gaseous GaBr3(thf), name: tribromo(tetrahydrofuran)gallium | ωB97M-V//ωB97X-D3(BJ) | contribution of bromine 4p atomic orbitals to the molecular orbital holding the excess electron in the dissociated anion: 40 % | contribution of gallium 4s atomic orbitals to the molecular orbital holding the excess electron in the dissociated anion: 34 % | contribution of gallium 4p atomic orbitals to the molecular orbital holding the excess electron in the dissociated anion: 19 % | contribution from outside the free atoms' occupied shells to the added electron's orbital in the fragmented anion: 6 % | r.m.s. radius of the captured electron's orbital in the anion after dissociation: 2.2 angstrom